Computed values

copper cadmium aluminum sulfide CuCd₂AlS₄ (#82) by r²SCAN -> mean electron mass 0.19 m_e
rock-salt MgSe, uniaxial strain ε = -2.25% along [111] by HSE -> theoretical band gap 2.49 eV; vs experimental value: unstrained MgSe (zincblende, F-43m): band gap = 4.0 eV